DFT results

formula & symmetry & system & functional & surface formation energy [J/m²] \\
\hline
HgScInSnS6 & I41md & (112) surface & r²SCAN+rVV10 & 0.5 \\